According to r²SCAN ΔSCF, an In atom (with a share of the trapped electrons; neighbours O at 2.08, 2.12 and 2.30 Å; nearest metal Zn at 2.50 Å; 2.98 Å from the defect) at an O vacancy holding one H (charge -1; as H on metal; the missing O was bonded to 1 In and 3 Zn; nearest metals Zn at 1.7 Å, Zn at 1.9 Å, Zn at 2.6 Å, In at 3.1 Å and Ga at 3.3 Å) in amorphous InGaZnO4 (remark: not checked against measurements; a learned potential made the glass; metals trap two of the electrons, and in HSE06 such forms are almost never as stable as charge +1; without the cell's charged background, about 0.2 eV higher per unit of positive charge) has an In 3d core-level shift (CLS) from the mean In binding energy in the pristine film of -0.13 eV.

According to ωB97M-V//ωB97X-D3(BJ), gaseous IrCp(OH2)⁻ (in loosely held pieces, anion of: aqua(cyclopentadienyl)iridium) has a multiplicity of the most stable spin state of 4.

At the r²SCAN ΔSCF level, C on O's site next to Si on Ga's site in beta-Ga2O3 (C2/m) (charge -1, on the O site with 4 Ga at 1.87 to 2.07 Å and the Ga site with 4 O at 1.84 to 1.87 Å, atom: Ga with 1 C at 1.95 Å and 5 O at 1.97 to 2.24 Å, 2.0 Å from the defect) (remark: such values missed their lab check, which had only other elements) shows a Ga 2p core-level shift relative to the same site in the perfect crystal of -1.17 eV, a Ga 2p BE shift referenced to the mean over Ga sites in the pristine host of -1.22 eV, a Ga 2p initial-state CLS vs. the equivalent site in defect-free bulk of -0.90 eV and a final-state contribution to the Ga 2p core-level shift relative to the same site in the perfect crystal of -0.27 eV.

At the r²SCAN+rVV10//PBE0-D3(BJ) level, the gas-phase reaction SiH3OCH(CH3)2 → CH3C(CH3)O + SiH4 (remark: not checked against measurements) shows a ΔH_298K of reaction of 132.6 kJ mol⁻¹.

At the transition-state theory on rev-vdW-DF2//r²SCAN+rVV10 level, the reaction N-H* + Ti(NMe2)4 → N-Ti(NMe2)3* + HNMe2 (Ti(NMe2)4 = tetrakis(dimethylamido)titanium) on amorphous Si3N4 with 4.3 NH2 and 4.3 NH per nm² (1.16 nm² cell, gas at 10 Pa) (remark: this method missed its lab check on sticking probabilities; its edge-sharing tetrahedra may be unusually reactive; one patch of a glass that a learned potential made; the slab has a lower form) shows a lg(r$_{net}$ / s⁻¹) per site, competing pathways excluded, T = 150 °C of -0.7, a lg(r$_{net}$ / s⁻¹) per site, competing pathways excluded, T = 250 °C of -1.3, a lg(r$_{net}$ / s⁻¹) per site, competing pathways excluded, T = 350 °C of -1.7 and a lg(r$_{net}$ / s⁻¹) per site, competing pathways excluded, T = 450 °C of -2.0.

According to DFT-HSE06, AlB2-type vanadium diboride (r2SCAN structure) has a ballistic-limit conductance per cross-sectional area, current crossing the (0001) plane of 1.15 ×10¹⁵ S/m², a ballistic-limit conductance per cross-sectional area, current crossing the (10$\bar{1}$0) plane of 0.919 ×10¹⁵ S/m², a ballistic-limit conductance per cross-sectional area, current crossing the (11$\bar{2}$0) plane of 0.918 ×10¹⁵ S/m² and a ballistic-limit conductance per cross-sectional area, current crossing the (10$\bar{1}$1) plane of 0.994 ×10¹⁵ S/m².

According to RPBE + a wind-force scattering model, the jump of one host Al atom into a neighboring Al vacancy in LiAl (Fd-3m) (2.75 Å jump with fractional vector -0.25, 0.25, 0.25) (remark: the same calculation in r2SCAN missed its lab check; may be far off, as the crystal has few carriers) has a wind effective charge–resistivity product K for current along the hop direction (negative if the atom is pushed with the electrons) of -266 μΩ-cm.

At the r²SCAN on a learned potential's geometries level, an extra F atom in amorphous Ta36Si14N50 (mean over cells) (remark: a learned potential made the glass) shows a mean hop length along the easiest endless path of 1.6 Å.